* P6_3/mmc AuSn(10-11)/P2_13 RuSi(100): r2SCAN+rVV10 (remark: this method failed a lab check: work of separation) ideal work of separation 2.41 J/m^2
* substitutional B on the Si site at the Ti3SiC2(0001)/4H-SiC(0001) interface, areal density 0.76 × 10¹⁴ cm⁻²: r2SCAN (remark: the reference site may not be converged; an idealized interface; this method failed its lab check on Si and Ge) impurity segregation energy at the interface with respect to the 4H-SiC bulk -0.91 eV, dopant energy at the interface relative to that in bulk Ti3SiC2 -0.99 eV
* Cd3Sn electrode on amorphous SiO2: r2SCAN with HSE06 band edges (remark: a learned potential made the glass; doubtful) hole barrier height 5.139 eV
* Pt(111) coating on Sn-terminated Ti2SnC(0001): r2SCAN+rVV10 interfacial spacing d 2.28 Å
* I4/mcm W2B(101)/F-43m CdTe(110): r2SCAN+rVV10 shortest distance across the interface 2.35 Å, interface dipole (ID) 0.34 eV
* Cr3Si–In2AsP(110) interface: r2SCAN with HSE06 band edges (remark: this method failed a lab check: a barrier's change between two contacts on one III–V crystal; this method failed a lab check: a barrier's change between two nitrides or other such compounds on Si or Ge) electron barrier height -0.36 eV, hole barrier height 1.11 eV
* Imm2 Cu2GeTe3(010)/F-43m CdS(110): r2SCAN+rVV10 with HSE06 band edges (remark: this method failed a lab check: a barrier's change between two metals on one substrate) electron barrier height 0.41 eV, hole barrier height 1.70 eV
* P6_3/mmc V2AlC(0001)/P6_3/mmc WS2(0001): r2SCAN+rVV10 with HSE06 band edges (remark: this method failed a lab check: a barrier's change between two metals on one substrate) electron barrier height 0.64 eV, hole barrier height 0.87 eV
* Cr(110) coating on NaTaO3(001): r2SCAN+rVV10 (remark: this method failed a lab check: a work of adhesion's change between two substrates) ideal work of separation 1.88 J/m^2, Wad (capped at 2γ_metal) 1.88 J/m^2, wetting angle 114 deg
* Zn–AlP(110) interface: r2SCAN interfacial energy γ 0.89 J/m^2
* Ge in place of Si at the interface of CoSi2(001) on Si(001), with half a plane of Co, 1.69×10¹⁴ per cm²: r2SCAN (remark: an idealized interface; this method failed its lab check) ΔφBn, doped minus clean interface -0.01 eV
* P-4m2 InGaAs2(100) [zincblende (110)] covered by P-4m2 AlInAs2(112) [zincblende (110)], lattice match 4: r2SCAN+rVV10 with HSE06 band edges (remark: not checked against measurements) Ev(AlInAs2) - Ev(InGaAs2) -0.30 eV, Ec(AlInAs2) - Ec(InGaAs2) 0.53 eV
* In0.125Al0.8125Ga0.0625N/In0.125Al0.4375Ga0.4375N heterojunction, coherently strained to (0001)-oriented GaN: HSE06 + SOC Ec(In0.125Al0.4375Ga0.4375N) - Ec(In0.125Al0.8125Ga0.0625N) -0.476 eV, computed band gap of In0.125Al0.8125Ga0.0625N 4.217 eV, computed band gap of In0.125Al0.4375Ga0.4375N 3.548 eV
* P21/c MoO2(010) on C2/m Pt3Si(11-1): r2SCAN+rVV10 ideal work of separation 1.94 J/m^2, shortest distance across the interface 1.66 Å, contact potential difference 0.75 eV
* Pd(111) on BaO(110) (rock salt structure): r2SCAN+rVV10 (remark: this method failed a lab check: a work of adhesion's change between two substrates) ideal work of separation 1.43 J/m^2, Wad (capped at 2γ_metal) 1.43 J/m^2, wetting angle 104 deg
* In0.75Ga0.25As0.6875P0.3125/In0.5625Al0.0625Ga0.375As heterojunction, coherently strained to (001)-oriented InP: HSE06 + SOC Ec(In0.5625Al0.0625Ga0.375As) - Ec(In0.75Ga0.25As0.6875P0.3125) 0.002 eV, Ev(In0.75Ga0.25As0.6875P0.3125) - Ev(In0.5625Al0.0625Ga0.375As) -0.067 eV, computed band gap of In0.75Ga0.25As0.6875P0.3125 0.756 eV, computed band gap of In0.5625Al0.0625Ga0.375As 0.691 eV
* Si with an amorphous Mg0.8Al0.2O1.1 overlayer: dielectric-dependent PBE0 (remark: a learned potential made the glass; this method failed its lab check) computed insulator bandgap Eg 6.068 eV
* Cd0.6875Zn0.3125S/MgSe0.125S0.875 heterojunction, coherently strained to (001)-oriented GaAs: HSE06 + SOC Ec(MgS0.875Se0.125) - Ec(Zn0.3125Cd0.6875S) 1.162 eV, Ev(Zn0.3125Cd0.6875S) - Ev(MgS0.875Se0.125) 0.719 eV, computed band gap of Cd0.6875Zn0.3125S 2.353 eV, computed band gap of MgSe0.125S0.875 4.234 eV
* Be(0001) coating on β-silicon nitride-type Si3N4(10−10): r2SCAN+rVV10 interfacial spacing d 2.03 Å
* Fm-3m ScS(100) on P-3m1 ZrSe2(0001): r2SCAN+rVV10 shortest distance across the interface 2.71 Å, interface dipole (ID) -2.43 eV
* K(110) coating on Ti-terminated Ti2GaC(0001): r2SCAN+rVV10 ideal work of separation 1.06 J/m^2, Wad (capped at 2γ_metal) 0.26 J/m^2, wetting angle 0 deg, interfacial spacing d 3.34 Å
* AlP0.6875Sb0.3125/GaAs0.75P0.25 on GaAs(001): HSE06 + SOC Ec(GaAs0.75P0.25) - Ec(AlP0.6875Sb0.3125) 0.180 eV, Ev(AlP0.6875Sb0.3125) - Ev(GaAs0.75P0.25) -0.098 eV, computed band gap of AlP0.6875Sb0.3125 1.424 eV, computed band gap of GaAs0.75P0.25 1.506 eV
* NiP on SiGe(110): r2SCAN with HSE06 band edges (remark: this method failed its lab check) electron barrier height 0.77 eV, hole barrier height 0.27 eV
* Fm-3m CeO2(110)/Immm Sr2PdO3(001): r2SCAN+rVV10 ideal work of separation 1.80 J/m^2, shortest distance across the interface 2.34 Å, interface dipole (ID) 1.24 eV